First-principles data

At the DFT-LDA level, V_Si (q = 0) (site 2 of 2) in ordered Ge₀.₅Si₂.₅N₄ (I4̄) (28-atom host supercell) shows a net spin moment of the cell of 4 μB and a largest spin moment on one atom of 0.414 μB.
According to BLYP, Cr_La in LaKO₂ (R3̄m) (1/7 substitution) has a net spin moment of the cell of 3 μB and a largest spin moment on one atom of 2.845 μB.
At the GGA-PBEsol level, N substituting for O (next to 3 O, 2 Ta and 2 Y) in YTaO4 (P21) (1 in 16) shows a net spin moment of the cell of 1 μB and a largest spin moment on one atom of 0.504 μB.
At the r²SCAN level, O substituting for F in alpha-KHF2 (I4/mcm) (1 in 16) shows a net spin moment of the cell of 1 μB.